Bi2Te3, neutral Te vacancy (site 3 of 3) in a sheet, 30-atom cell, Bi-rich by r2SCAN+D3(BJ) (remark: doubtful: it includes the strain energy of another functional's geometry) → formation energy 1.29 eV
SnGe4Si in P1, neutral Ge-on-Si antisite defect (GeSi) (next to 2 Ge and 2 Sn), cell size N_atoms = 24 by r²SCAN → density of states within about 0.4 eV of the Fermi energy 0.035 states/eV per atom
SrAuIn in Pnma, (100) surface, 15.3 Å film by HSE12s → electron work function 3.77 eV
InZr6C in R-3 by r2SCAN+SOC → density of states within about 0.4 eV of the Fermi energy 0.881 states/eV per atom